Computed values

r2SCAN predicts that CsCl-type strontium sulfide (at 4.5 gigapascals) has an electron band mass of 0.35 m₀.
r2SCAN predicts that triclinic Al1 As5 B2 Ga2 in P1, triclinic has an electron band mass of 0.33 m₀.
r2SCAN gives trigonal Mg2 S3 Sn1 in P3m1, trigonal an electron band mass of 0.71 m₀.
r2SCAN gives delafossite copper indium oxide in R3̄m, rhombohedral (under +1.5% shear between [11̄00] and [112̄0]) an electron band mass of 0.51 m₀.
r2SCAN gives Mg2CdZnO4 in P3m1 (+2.4% biaxial strain in the (0001) plane) an electron band mass of 0.30 m₀.
GFN1-xTB (tight binding) gives B5PAs3Sb in R3m (+1% biaxial strain in the (0001) plane, other dimensions held) an electron band mass of 0.39 m₀.
r2SCAN gives orthorhombic Bi1 Cu1 S2 Se1 Sr1 in Cmcm, orthorhombic (in the SrYCuS₂Se lattice) an electron band mass of 0.33 m₀.
r2SCAN+rVV10 gives C18H18Cl2N2O2 in P-1 (-2% biaxial strain in the (010) plane) an electron band mass of 3.25 m₀.